LC-ωPBE-D3(BJ)/SMD//B3LYP-D4 predicts that the aqueous oxidation of the Ge-Si bond of Ge(OH)2-Si on an edge of a ten-atom cage cut from silicon and capped with H, as on a (100) face, with Si elsewhere (a cluster model of SiGe) by H2O2 (3 further explicit waters, etchant at 1 mol/L, multistep oxidation) (remark: this method missed its lab check; in ωB97M-V/SMD it lies below a neighboring minimum, so is no barrier from that side) has a free-energy change from the separated reactants to the second transition state (Ge–Si bond scission accompanied by hydrogen transfer) at 25 °C of 67.8 kJ mol⁻¹.